P4O6S4 in I-4c2 was studied in r²SCAN+D4, where its calculated band gap equals 4.50 eV. Within r2SCAN, Li2Hg3 in I213 is found to have a volume of 21.4 Å³ per atom. Within HSE06, ZnRh2Se4 in Fd-3m is found to have a calculated band gap of 1.33 eV. Within PBE, double perovskite La2FeCrO6 in R-3 is found to have a volume of 12.1 Å³ per atom.